Calculated properties

* Ru2SrGe2 (I4/mmm, #139), (100) surface, slab thickness = 6.4 Å: r2SCAN mean nearest-neighbour distance 2.591 Å, separation of the film's two opposite outermost atomic planes 4.508 Å, min. internuclear distance 2.383 Å
* NiCoFeMn (P3m1, #156), (11-20) surface, slab thickness = 6.1 Å: r2SCAN (remark: doubtful) E_surf 1.78 J m⁻²
* AlCu2Hf (P63/mmc, #194): PBEsol enthalpy of formation -0.35 eV atom⁻¹
* CaNaClBr2 (Cmcm, #63): PBEsol volume per atom 27.1 Å^3/atom
* BiGa3 (P63/mmc, #194): PBEsol enthalpy of formation 0.06 eV atom⁻¹
* CoSrTeO5 (C2/c, #15): HSE06 volume per atom 13.7 Å^3/atom
* RbBrCl2 (P63/mmc, #194), Se substituting for Br, 1 out of 8: LDA (remark: doubtful: it includes the strain energy of another functional's geometry) substitution energy E_sub 1.64 eV
* Ru2O5 (C2/m), (001) surface, 9.7 Å film: LDA (remark: doubtful: it includes the strain energy of another functional's geometry) E_surf 1.02 J m⁻²